First-principles data

Compound  Symmetry  Case  Theory  Remark  Energy of substitution [eV]
thallium(I) arsenate  P6₃, #173  Sn_{As} defect, 1 in every 4 substituted  MS2  doubtful: it includes the strain energy of another functional's geometry  1.95
galaxite (manganese aluminum oxide)  -  Fe_{Mn} defect, 1 in every 8 substituted  GGA-PBE  -  1.25
Si2GeSn  R3m  Ga substituting for Sn, 1 in 7  LAK  doubtful  -0.20
Mg2Zn3O5  R3m  F substituting for O (site 4 of 5), 1 in 15  GGA-PBE  -  0.03
B₃Al₄NAs₆  Cm, #8  Si_{B} defect (site 1 of 3), 1 in every 9 substituted  AM05  doubtful: it includes the strain energy of another functional's geometry  0.28
TaSiC2  P63mc  B substituting for Si, 1 in 8  LDA  doubtful: it includes the strain energy of another functional's geometry  1.76
Au2In3Sn  R3m  As substituting for Sn, 1 in 4  r²SCAN  -  0.58
ordered Sn₀.₅Si₀.₅O₂  C222₁, #20  F_{O} defect (site 1 of 2), 1 in every 16 substituted  GGA-PBEsol  doubtful: it includes the strain energy of another functional's geometry  0.14
HfCo₂  Fd3̄m, #227  Pt_{Co} defect, 1 in every 16 substituted  GGA-PBEsol  -  -0.81
Li₂SrGeS₄  I4̄2m, #121  Sb_{Ge} defect, +0.8% (001) epitaxial strain, dopant fraction 1/4  PET-OMat-S (machine-learned potential)  -  1.60
B20 rhodium silicide  P2₁3, #198  As_{Si} defect, 1 in every 16 substituted  LDA  doubtful: it includes the strain energy of another functional's geometry  1.45
NbMoN₂  Pmm2, #25  W_{Nb} defect, 1 in every 8 substituted  RPBE  doubtful: it includes the strain energy of another functional's geometry  2.11
Cu2Sb  P4/nmm  Ge substituting for Sb, 1 in 8  AM05  doubtful: it includes the strain energy of another functional's geometry  0.22
ordered MgS₀.₅Se₀.₅  P3m1, #156  Br_{Se} defect (site 1 of 2), 1 in every 8 substituted  SevenNet-l3i5 (machine-learned potential)  -  0.05
ordered NaMgSb₀.₅As₀.₅  Pmma, #51  Ge_{Sb} defect, 1 in every 4 substituted  GGA-PBE  doubtful: it includes the strain energy of another functional's geometry  1.42
LaYAl₂O₆  Imm2, #44  Sc_{La} defect, 1 in every 4 substituted  LDA  doubtful: it includes the strain energy of another functional's geometry  0.92
Ge₂Sc₂SeTe₄  Cm, #8  Sn_{Sc} defect (next to 2 Se and 4 Te), 1 in every 8 substituted  r²SCAN  -  3.18
TaWSi4  Cmmm  Ti substituting for Ta, 1 in 6  r²SCAN  doubtful: it includes the strain energy of another functional's geometry  -0.09
TaMoS₄  P3̄m1, #164  P_{S} defect (site 1 of 4), 1 in every 24 substituted  PET-OMAD-S (machine-learned potential)  doubtful: it includes the strain energy of another functional's geometry  2.05
Ti3Pd5  P4/mmm  Mg substituting for Ti (next to 10 Pd and 4 Ti), 1 in 12  SevenNet-l3i5 (machine-learned potential)  -  0.12
ordered Sc₀.₅In₀.₅N  R3̄m, #166  Mg_{In} defect, -2% biaxial strain in the (0001) plane (cubic {111}), 1 in 7 substituted  SevenNet-0 (machine-learned potential)  -  -2.72
SnGe₂  P3m1, #156  Si_{Ge} defect (next to 4 Sn), 1 in every 16 substituted  r²SCAN  -  0.21
ordered MgSn₀.₅Si₀.₅N₂  I4̄, #82  C_{N} defect, 1 in every 20 substituted  r2SCAN+D3(BJ)-ATM  doubtful: it includes the strain energy of another functional's geometry  3.86
GeSiO4  C2221  Fe substituting for Si, 1 in 4  r²SCAN  doubtful: it includes the strain energy of another functional's geometry  6.23